Simulation summary

Calculations on outward diffusion of H at the Rh(110) surface (1.6 H atoms/nm², from its most stable site up to 2.15 Å deep to that on the surface) with r²SCAN+rVV10 on rescaled rev-vdW-DF2 geometries yield a ZPE-uncorrected overall barrier of 0.03 eV.
With HSE06 on r²SCAN+rVV10 geometries, we obtain for an unsupported 3-cation-layer (111) slab cleaved from ferroelectric o-ZrO2 (Pca21) (polar axis c, with 4 H2O taken up on each face and 1 × (H⁺ taken off on the positive face and H⁺ added on the negative face) per 46 Å² cell) (remark: not checked against measurements; some molecules are loosely bound and turn easily; sensitive to the arrangement of H; the k-mesh can miss a band edge) a bulk-based EA of the positively polarized surface of 1.37 eV and an E_ea relative to the bulk conduction-band edge (negatively polarised face) of 0.73 eV.